Compound  Space group  Case  Theory  Remark  Result
reaction Ni(CH2CHCH2)(Cp)* + H* → Ni(CH2CHCH2)* + CpH* on Al/Ni-terminated NiAl(110)  -  -  optB88-vdW//rev-vdW-DF2  the same calculation in rev-vdW-DF2 missed its lab check; the path may rise further; only an estimate, as no saddle converged  transition-state energy relative to the separately adsorbed reactants 1.87 eV
an adlayer of CH3C on Ir(111)  -  1.03 nm² cell  rev-vdW-DF2  -  E$_{form}$ per adsorbate (mean, 7.8 nm⁻², reference states CH$_4$(g), H$_2$(g)) 0.94 eV; E$_{form}$ per adsorbate (mean, 9.7 nm⁻², reference states CH$_4$(g), H$_2$(g)) 1.28 eV
Ga1 In1 O4 Zn1  P2/m, monoclinic  $\mathrm{H_{i}}$ center, Ga and Zn ordered in rows, charge +1, C1 but nearly Cs symmetry, atom: the defect's H, with 1 O as neighbours  r2SCAN  -  largest principal self-force constant with all other atoms frozen 46.8 eV/Å²; middle eigenvalue of the on-site force-constant matrix with all other atoms held fixed 2.58 eV/Å²; self-force constant along the softest principal axis with the rest of the lattice frozen 1.65 eV/Å²; ΔZPE (H − D, harmonic approximation) 89 meV
reaction WHCp2* → WH(Cp)* + (Cp)* on W(110)  -  -  r2SCAN+rVV10//rev-vdW-DF2  this method puts whole depositions too far uphill  energy change of the surface reaction, each species adsorbed on its own -0.44 eV
gas-phase reaction SiH3(SH) → SiH2 + H2S  -  -  PBE0-D3(BJ)  not checked against measurements  reaction enthalpy ΔH$_r$ at T = 298 K 289.3 kJ/mol; entropy of reaction at 298 K and 1 bar 140 J/(mol K)
clean TiN(100)  -  Mo atom (bonded to 6 C) of intact adsorbed Mo(CO)6, surface coverage 0.86 nm⁻²  r2SCAN+rVV10  -  shortest Mo-C bond distance 1.97 angstrom; d$_{max}$(Mo–C) 2.24 angstrom; height z (z = 0 at the top heavy atom of the adsorbate-free surface) 3.5 angstrom
unsaturated bond on a Si atom bonded to three O atoms, close to the interface of SiO$_2$ on Si$_{0.75}$Ge$_{0.25}$(001) strained to match Si  -  z = 3.6 Å into amorphous SiO$_2$, with z = 0 at interface 2  HSE06  one site in one model; one charge is only metastable; this method missed its lab check  configuration-coordinate difference ΔQ between the +1 and 0 charge states 3.4 amu^½ Å
added nitrogen atom in amorphous W$_2$N  -  results from individual cells averaged  r2SCAN  not checked against measurements; the glass itself settled at a site, which makes this unsure; a learned potential made the glass  zero-point correction to the solution energy at the most stable site (from N2 gas) 0.02 eV
F_O defect in a-In-Ga-Zn-O with a cation ratio of In:Ga:Zn = 1:1:2  -  on a fourfold O site with Zn (1.97, 2.07 Å) and In (2.13, 2.29 Å) neighbors in the pristine host, Fermi energy at the conduction band edge, with respect to ½F$_2$ and ½O$_2$  HSE06 (relaxed in HSE06)  a learned potential made the glass; not checked against measurements; one site in one model  defect formation energy E^f[X^q] for q = +1 -0.87 eV
amorphous oxide of In and Ga in the atomic ratio 3:1  -  O atom (bonded to 2 In and 1 Ga at 1.90 to 2.09 Å), quenched structure 2, no defects  LAK on r2SCAN geometries  such values missed their lab check; a learned potential made the glass  electric quadrupole coupling constant C_Q of the O-17 nucleus 4.99 MHz
VO$_2$Cl$_2$⁻ (aq)  -  singlet tetrahedral complex  B3LYP-D4/C-PCM with 12 explicit outer waters  -  average vanadium–chlorine bond length 2.220 angstrom; mean V–oxo bond distance 1.613 angstrom; n$_{HB}$ donated to outer-shell waters 0.00; n$_{HB}$ accepted from outer-shell waters 5
amorphous InGaZnO_x (In/Ga/Zn molar ratio 10/1/1)  -  In atom (neighbours O at 2.11, 2.13, 2.14, 2.19 and 2.27 Å; nearest metal In at 3.12 Å; 5.43 Å from the defect) at an O vacancy holding one H (charge 0; as H on metal; the missing O was bonded to 4 In; nearest metals In at 1.9 Å, In at 2.3 Å, Zn at 2.6 Å, In at 2.8 Å and In at 2.9 Å)  HSE06 on r2SCAN geometries  not checked against measurements; a learned potential made the glass; it may ionize in a larger cell; this method's Ga and In couplings were 30 to 70% too small in two measured radicals; the isotropic part lacks core polarization; this form is never the stable one in HSE06  isotropic ¹¹⁵In HFCC 71.2 MHz; principal ¹¹⁵In hyperfine coupling constant of least magnitude 70.6 MHz; ¹¹⁵In A-tensor principal value (middle by absolute value) 71.1 MHz; principal ¹¹⁵In hyperfine coupling constant of greatest magnitude 72.0 MHz
reaction SiCl3N(CH3)2* → N(CH3)2* + SiCl3* on Si/Ti-terminated C54-TiSi2(131) (axes a < b < c)  -  -  RPBE//rev-vdW-DF2  only an estimate, as no saddle converged; further bonds break past the saddle  transition-state energy referenced to the vapour-phase reactant 1.03 eV
reaction CNH2* → NH2* + C* on Si-terminated hexagonal MoSi2(10-11)  -  -  optB88-vdW//rev-vdW-DF2  the same calculation in rev-vdW-DF2 missed its lab check  activation energy from the adsorbed reactant 1.29 eV
the gas-phase dissociative electron attachment e⁻ + SiF(OH) → Si(OH)⁻ + F  -  -  B2GP-PLYP-D3(BJ)//ωB97X-D3(BJ)  not checked against measurements  reaction threshold energy from thermochemistry at 0 K 6.13 eV
a-Si$_3$N$_4$ with 4.3 NH$_2$/nm² and 4.3 NH/nm²  -  reaction [C6H4N3]* + Hf(NMe2)4 → NMe2* + [C6H4N3]Hf(NMe2)3 (Hf(NMe2)4 = tetrakis(dimethylamido)hafnium) at a full inhibitor layer of benzotriazole (bound by benzotriazole + NH2* → C6H4N3* + NH3; 3.4 per nm²), in-plane cell area 1.16 nm²  HSE06-D3(BJ)//r2SCAN+rVV10  not checked against measurements; from a constrained structure, not a true saddle; its edge-sharing tetrahedra may be unusually reactive; one patch of a glass that a learned potential made; the slab has a lower form  energy of the transition state with respect to the separated reactants 2.77 eV; E$_{TS}$ − E$_{IS}$, with the adsorbed state as initial state (IS) 3.52 eV